DFT results

Compound & Case & Functional & Remark & Result \\
\hline
W(110) with half a monolayer of O adsorbed at three-fold hollows in a (2×1) pattern & S atom (in C2H5S; bonded to C, and to 3 W of the surface) of reacted EtSH (split into C2H5S (on W) and H (on W)), surface concentration Γ = 0.88 nm⁻² & RPBE ΔSCF on r2SCAN+rVV10 geometries & not checked against measurements; other products may be lower & core-level S 2p3/2 binding-energy shift (relative to S bonded to H and C in gaseous EtSH, after adding the adsorbate-free surface's work function) -1.73 eV \\
clean monoclinic HfO2(-111) surface & S atom (in CH3S; bonded to C, and to 2 Hf of the surface; accepting an H bond from O) of reacted MeSH (split into CH3S (on Hf) and H (on O)), surface concentration Γ = 0.76 nm⁻² & HSE06 ΔSCF on r2SCAN+rVV10 geometries & not checked against measurements; other products may be lower & core-level S 2p3/2 binding-energy shift (relative to S bonded to H and C in gaseous MeSH) -2.67 eV \\